{"formula": "SnInZnN₃", "sg": "Cc", "xc": "PET-OMAD-S (machine-learned potential)", "Voigt–Reuss–Hill shear modulus [GPa]": 58.56, "aggregate Young's modulus Y (VRH) [GPa]": 153.6, "Poisson's ratio νH in the Hill approximation": 0.312, "longitudinal sound velocity vl (polycrystalline) [km s⁻¹]": 5.657, "polycrystalline transverse sound velocity [km s⁻¹]": 2.959, "Debye temperature ΘD from the average sound velocity [K]": 407.9}
{"formula": "Cd2Hg2STe3", "sg": "P3m1", "case": "-1% biaxial strain in the (0001) plane", "xc": "DFT-HSE06", "V/N [A^3/atom]": 32.5}
{"formula": "MgSr₃O₄", "sg": "Pm3̄m", "xc": "SevenNet-0 (machine-learned potential)", "V/N [A^3/atom]": 16.1}
{"formula": "SnPb₇Se₈", "sg": "Fm3̄m", "xc": "rSCAN", "computed lowest direct bandgap [eV]": 0.180}